Simulation summary

r2SCAN+rVV10 gives an N atom (in C2H6N; bonded to 2 C, and to P of the surface) of reacted Sn(NMe2)4 (split into C6H18N3Sn (on In) and C2H6N (on P)) on clean InP(110) surface (surface coverage 0.68 nm⁻²) (remark: other products may be lower) an internuclear distance of the nitrogen-carbon bond of 1.45 angstrom, a distance from adsorbate N to the bonded surface P atom of 1.73 angstrom and a vertical distance above the highest heavy atom of the adsorbate-free surface of 1.1 angstrom.

r2SCAN+rVV10 predicts that an N atom (in C4H13N2OZr; bonded to 2 C and Zr; accepting an H bond from O; one of 2 alike) of the adsorbed product of the step O-Zr(NMe2)3* + H2O → O-Zr(NMe2)2(OH)* + HNMe2 (earlier: Zr(NMe2)4 binds at O-H and loses NMe2 as HNMe2) on (0001) face of hexagonal-phase La2O3 after hydroxylation, with OH at an areal density of 10.0 nm⁻² (surface coverage 0.83 nm⁻²) (remark: one of several forms of this termination; the surface is metastable, as it has a lower form; the product may have lower forms) has an internuclear distance of the nitrogen-carbon bond of 1.45 angstrom, an internuclear distance of the nitrogen-zirconium bond of 2.19 angstrom, a H-bond distance as acceptor, measured to the H on the donor O of 2.04 angstrom and a vertical distance above the highest heavy atom of the adsorbate-free surface of 1.8 angstrom.

r2SCAN+rVV10 gives an N atom (in C12H29N3Ta; bonded to C and Ta) of the adsorbed product of the step O-H* + Ta(NtBu)(NEt2)3 → O-Ta(NtBu)(NEt2)2* + HNEt2 on hydroxylated m-HfO2(001) at a bridging OH coverage of 7.6 nm⁻² (surface coverage 0.95 nm⁻²) (remark: the product may have lower forms) an internuclear distance of the nitrogen-carbon bond of 1.44 angstrom, an internuclear distance of the nitrogen-tantalum bond of 1.78 angstrom and a vertical distance above the highest heavy atom of the adsorbate-free surface of 2.2 angstrom.

r2SCAN+rVV10 gives an N atom (in C4H13N2OSn; bonded to 2 C and Sn, and to In of the surface) of the adsorbed product of the step O-Sn(NMe2)3* + H2O → O-Sn(NMe2)2(OH)* + HNMe2 (earlier: Sn(NMe2)4 binds at O-H and loses NMe2 as HNMe2) on hydroxylated bixbyite In2O3(111) substrate with 3.4 × 10¹⁴ bridging OH groups/cm² (surface coverage 0.56 nm⁻²) (remark: the product may have lower forms) an internuclear distance of the nitrogen-carbon bond of 1.47 angstrom, an internuclear distance of the nitrogen-tin bond of 2.14 angstrom, a distance from adsorbate N to the bonded surface In atom of 2.33 angstrom and a vertical distance above the highest heavy atom of the adsorbate-free surface of 1.3 angstrom.

r2SCAN+rVV10 gives an N atom (in C7H11NTi; bonded to 2 C and Ti) of the adsorbed product of the step O-H* + O-Ti(C5H5)(NMe2)2* → (O)2Ti(C5H5)(NMe2)* + HNMe2 (earlier: TiCp(NMe2)3 binds at O-H and loses NMe2 as HNMe2) on hydroxylated (001) face of anatase-phase TiO2 bearing 4.7 terminal OH groups per square nanometer (surface coverage 0.78 nm⁻²) (remark: the real surface's full reconstruction is left out; the product may have lower forms) an internuclear distance of the nitrogen-carbon bond of 1.45 angstrom, an internuclear distance of the nitrogen-titanium bond of 1.90 angstrom and a vertical distance above the highest heavy atom of the adsorbate-free surface of 1.9 angstrom.

HSE06 at r2SCAN's lattice gives N in an interstitial position in C (space group Fd-3m, cubic) (C2v-symmetric defect, net charge 0) a d_min(N–C) at the defect of 1.269 angstrom.

r2SCAN+rVV10 predicts that an N atom (in C4H12N2Sn; bonded to 2 C and Sn; one of 2 alike) of the adsorbed product of the step O-H* + O-Sn(NMe2)3* → (O)2Sn(NMe2)2* + HNMe2 (earlier: Sn(NMe2)4 binds at O-H and loses NMe2 as HNMe2) on hydroxylated (010) surface of β-Ga2O3 with OH densities of 5.8 nm⁻² (terminal) and 5.8 nm⁻² (bridging) (surface coverage 0.73 nm⁻²) (remark: the product may have lower forms) has an internuclear distance of the nitrogen-carbon bond of 1.45 angstrom, an internuclear distance of the nitrogen-tin bond of 2.04 angstrom and a vertical distance above the highest heavy atom of the adsorbate-free surface of 1.2 angstrom.